Simulation summary

Within HSE, Ni on Zn's site in MgZn3Se4 (P-43m) (an ordered alloy) (remark: this method missed its lab check on levels) is found to have an emission width at 300 K (hole capture at charge -1) of 0.28 eV.
The Bi_S defect in ordered GeSe0.25S0.75 (P-1) (ordered alloy, Wyckoff position 2i, coordinated by 3 Ge at an average distance of 2.43 Å) was studied in r2SCAN+rVV10, where its Bader charge of the Bi atom (defect charge 0) equals 0.02 e and its Bader charge of the Bi atom (defect charge -1) equals -0.11 e.
Within r2SCAN+rVV10 on rev-vdW-DF2 geometries, an ordered monolayer of the sulfonic acid C18H38O3S (R-SO3H → RSO3* + H*, R = octadecyl, H* on a surface anion) on bare rutile TiO2(110) (remark: not checked against measurements; sensitive to the slab's thickness; a small difference, which magnifies errors; at one density or more, not every molecule is bonded to the surface; at one density or more, protons moved, so the layer isn't quite the equation's product) is found to have a reaction energy per added molecule (on going from 3.49 to 5.23 per nm², negative if favourable) of -2.4 eV.
The band of the Ge-Si stretch of SiH bonded to two Cl and Ge (one mode per cell) at the reacting site after the step SiH2Cl2(g) → SiHCl2* + H* (at neighbouring atoms of two dimers in one row (bare Ge and bare Ge)) on silicon (001) (clean, 2x1 reconstruction) (2.4 nm² supercell) was studied in GGA-PBEsol (remark: the product may have lower forms), where its mean length of the stretching bonds equals 2.368 Å.
an O vacancy with added 2 H near the interface of monoclinic HfO2(001) on amorphous SiO2 (0.2 Å into the monoclinic HfO2 from interface 1) was studied in r²SCAN (remark: one site in one model; shallow levels aren't counted; the passivant doesn't stay bonded at the defect; the defect moves or rebonds away from this site; a nearby site is lower; a lower state of another sort isn't counted; includes a wider rearrangement of the stack), where its stable charge with the Fermi level at the VBM of monoclinic HfO2 equals 4 e and its stable charge with the Fermi level at the CBM of monoclinic HfO2 equals -2 e.
the gas-phase ligand exchange Ta(CH3)3Cl2 + Ga(CH3)3 → Ta(CH3)4Cl + Ga(CH3)2Cl was studied in PBE0-D3(BJ)//ωB97X-D3(BJ) (remark: not checked against measurements), where its reaction enthalpy at 298 K equals 46.5 kJ/mol.
Within ωB97M-V//ωB97X-D3(BJ), the gas-phase dissociative ionization e⁻ + SeH(OSiMe3) → Se(OSiMe3)⁺ + H + 2 e⁻ (remark: not checked against measurements) is found to have a thermochemical threshold energy at 0 K of 10.99 eV.
the monoanion [AsO(C2H3O2)(OH)]⁻ in water solution (trigonal pyramidal, singlet, ligand bound by 1 carboxyl O; ligand, in any protonation state: acetate) was studied in B3LYP-D4/C-PCM with 12 explicit outer waters, where its mean bond length from As to the ligand's carboxyl O equals 2.043 Å, its mean bond length from As to oxo equals 1.705 Å, its mean bond length from As to hydroxide equals 1.814 Å, its number of hydrogen bonds donated to the outer waters equals 1 and its number of hydrogen bonds accepted from the outer waters equals 6.